According to r2SCAN+rVV10//rev-vdW-DF2, ScCp3 adsorbed on Al/Sc-terminated Al3Sc(111) precovered with 3.4 C2H5 per nm² (2.03 nm² cell) (remark: the same calculation in rev-vdW-DF2 missed its lab check on clean surfaces; the layer rearranges into a higher form than its reference, and a lower one may exist) has a chemisorption or physisorption energy (negative if bound) of -0.79 eV and a coverage-induced change in adsorption energy from the clean surface (positive if weaker) of 0.69 eV. According to r2SCAN, an O atom (neighbours Ga at 1.86 Å (which has 4 O), In at 2.11 Å (5 O), In at 2.29 Å (5 O), In at 2.53 Å (6 O); 2.48 Å from the defect) at interstitial H (charge -1; as H on metal; nearest metals Zn at 1.7 Å, In at 1.9 Å, Zn at 2.5 Å, Ga at 2.9 Å and In at 3.2 Å) in a-In–Ga–Zn–O with cation ratio In:Ga:Zn = 5:1:3 (remark: not checked against measurements; a learned potential made the glass; usually not the lowest form at this charge; without the cell's charged background, about 0.2 eV higher per unit of positive charge; with the core hole its sign may differ) has an O 1s XPS binding energy shift (initial-state approximation) referenced to the mean of all O sites in the defect-free film of 0.26 eV and an initial-state contribution to the O 1s binding energy shift, referenced to the same atom with no defect present of -0.71 eV. At the HSE06 ΔSCF on r2SCAN+rVV10 geometries level, a Sn atom (in C6H18N3Sn; bonded to 3 N, and to O of the surface) of the adsorbed product of the step O-H* + Sn(NMe2)4 → O-Sn(NMe2)3* + HNMe2 on OH-terminated amorphous SiO2 (4.1 OH nm⁻²) (coverage 0.69 per nm²) (remark: not checked against measurements; one small patch, and a learned potential made the glass; the surface is metastable, as it has a lower form; the product may have lower forms) shows a Sn 3d5/2 core-level shift vs. Sn bonded to 4 N in gas-phase tetrakis(dimethylamido)tin of 1.17 eV. According to r2SCAN+rVV10//rev-vdW-DF2, C2H5(ads) → CH3CH(ads) + H(ads) on Al-terminated D023-ZrAl3(110) (remark: the same calculation in rev-vdW-DF2 missed its lab check) has an intrinsic activation energy of the surface step, from the adsorbed reactant of 1.25 eV. At the HSE06 level, Si on C's site next to a vacancy of C in C [Fd-3m] (charge +1, spin 1/2, about C2h symmetry, nucleus: C with 4 C at 1.54 to 1.56 Å, 2.49 Å from the atom with the most spin, mean of 2 alike) shows a ¹³C isotropic hyperfine parameter a_iso of 6.90 MHz, a dipolar ¹³C hyperfine coupling constant T (A∥ = a_iso + 2T) of 2.23 MHz, a spin density integrated over the atom's Voronoi cell of 0.015 electrons, a site-projected net spin of s character (PAW sphere) of 0.001 electrons and a net p-electron spin within the atom's projector augmented-wave sphere of 0.011 electrons. According to r2SCAN, an O atom (bonded to 3 Ga; 2.65 Å from the defect) at an O vacancy holding one H (charge -1; as H on metal; the missing O was bonded to 3 Ga; nearest metals Ga at 2.0 Å, Ga at 2.0 Å, Ga at 2.6 Å, Ga at 2.7 Å and Ga at 3.0 Å) in amorphous Ga2O3 (remark: not checked against measurements; a learned potential made the glass; metals trap two of the electrons; without the cell's charged background, about 0.2 eV higher per unit of positive charge; with the core hole its sign may differ) has an O 1s XPS binding energy shift (initial-state approximation) referenced to the mean of all O sites in the defect-free film of -0.47 eV and an initial-state contribution to the O 1s binding energy shift, referenced to the same atom with no defect present of -0.05 eV. At the RPBE on r2SCAN geometries level, Be diffusion via vacancies in NiAl [No. 221] (on Al's site, paired with a vacancy of Al) (remark: not checked against measurements; in the lowest pair an atom of Ni has filled the Al vacancy and left its own site empty) shows a vacancy–solute binding energy, positive for attraction of 0.01 eV. According to rev-vdW-DF2//r2SCAN+rVV10, the ligand transfer F* + Al(C2H5)3 → C2H5* + AlF(C2H5)2, which hands C2H5 to a top Al atom (originally bonded to 3 O and 3 F) on F-terminated α-Al2O3(0001) (15.3 F/nm²) (1.37 nm² cell) (remark: r2SCAN+rVV10 missed its lab check on barriers; a surface atom is also pulled from its site) has an activation energy from the adsorbed state of 1.48 eV, a ΔETS (relative to the separated reactants) of 0.99 eV and a reverse barrier height referenced to the adsorbed products of 0.87 eV. According to LC-ωPBE-D3(BJ)/SMD//B3LYP-D4, the silicon nitride wet-etch step in which two HF molecules cleave the Si-N bond of the model cluster Si(NH2)(OH)2-NH2 in water (3 further explicit waters, etchant at 1 mol/L, its parts already together, associative path) (remark: this method missed its lab check; the change with temperature is unreliable; ωB97M-V's Si-N barriers are far below those from measured etch rates) has a decadic logarithm of the Eyring–Polanyi rate per bond in s⁻¹ at 80 °C with the pre-formed etchant complex at 1 mol dm⁻³ of 6.1. According to RPBE on rescaled r2SCAN geometries, a free-standing 1.2 nm thick (11-20) film of Ni2Al3 [P-3m1] (6 atomic layers, 300 K, current along [1-100]) (remark: not checked against measurements) has a G_ball/W (ΔEF = -0.2 eV) of 9.52 G₀/nm, a G_ball/W (ΔEF = -0.1 eV) of 8.64 G₀/nm, a G_ball/W (ΔEF = +0.1 eV) of 8.91 G₀/nm and a G_ball/W (ΔEF = +0.2 eV) of 9.28 G₀/nm. At the RPBE on r2SCAN geometries level, an extra Hf atom in amorphous TaC (relaxed from the largest voids, mean over sites) (remark: the same calculation in r2SCAN missed its lab check; a learned potential made the glass; the glass settled further at some sites; single hops understate the barrier to diffusion) shows a minimum single-hop barrier of 1.92 eV and a solution energy at the saddle point of the lowest-barrier hop, relative to bulk Hf of 0.19 eV. According to r2SCAN+rVV10, a single H adatom on uncoated RuO2(110) (remark: not checked against measurements; the slab's magnetism may be an artefact) has an adsorption energy relative to the free atom (negative = bound) of -3.511 eV. According to RPBE//rev-vdW-DF2, the reaction PF2* → PF* + F* on Co/Si-terminated CoSi2(110) has an intrinsic activation energy of the surface step, from the adsorbed reactant of 0.69 eV. At the ωB97X-D3(BJ) level, gaseous Pt(HCOO)F5 shows a molecular dipole moment of 7.30 D. According to PBEsol ΔSCF on r2SCAN+rVV10 geometries, a C atom (in C2H6N; bonded to 3 H and N; one of 2 alike) of the adsorbed product of the step SiH(NMe2)3 → SiH(NMe2)2* + NMe2* on pristine TiN(100) (coverage 0.86 per nm²) (remark: not checked against measurements; the program warned about the relaxation's electronic state; the product may have lower forms; the hole is probably overscreened in this small cell) has a ΔBE(C 1s) vs. C bonded to 3 H and N in SiH(NMe2)3(g) (adsorbate-free surface work function added) of -2.33 eV. At the LAK on r2SCAN geometries level, an O atom (bonded to 2 Ga and 1 Zn; to 1 Ga and 2 Zn without the defect; 2.57 Å from the defect) at an O vacancy (charge +2; the missing O was bonded to 3 Ga; nearest metals Ga at 1.9 Å, Ga at 2.6 Å, Ga at 2.8 Å, Ga at 3.0 Å and Ga at 3.0 Å) in gallium zinc oxide (amorphous, 5 Ga per 1 Zn) (remark: such values missed their lab check; a learned potential made the glass; includes a lasting rearrangement of the glass) shows a NQCC C_Q for ¹⁷O of 5.69 MHz.